Computed values

Within PBEsol, GeHfO₈Si₂ in Pm ((010) biaxial strain, ε = +1.5%) is found to have a longest center-to-vertex distance in the Hf coordination polyhedron of 2.134 Å and a lattice strain perpendicular to the (010) planes of -0.899 %.
ordered PbHf₀.₅Ti₀.₅O₃ in Pmm2 ((001) biaxial strain, ε = +0.8%) was studied in PBEsol, where its longest center-to-vertex distance in the Hf coordination polyhedron equals 2.173 Å and its lattice strain perpendicular to the (001) planes equals -0.908 %.